Calculated properties

Crystal, Case, Theory, Remark, Bond dissociation energy D_0 [eV]
reaction GeH3Cl(g) → GeH2Cl(g) + H(g), -, B2GP-PLYP-D3(BJ)//ωB97X-D3(BJ), not checked against measurements, 3.45
gas-phase dissociation MeOCH2CH2OMe → CH2OMe + CH2OMe, "parent molecule: 1,2-dimethoxyethane", CCSD(T)//ωB97X-D3(BJ), not checked against measurements, 3.52